DFT results

compound  space group  system  method  density of states within about 0.4 eV of the Fermi energy [states/eV per atom]
ordered Zr₀.₅Ti₁.₅Ge  I4mm, no. 107  neutral N at an interstitial site (Nᵢ), cell size N_atoms = 30  DFT-r2SCAN  0.849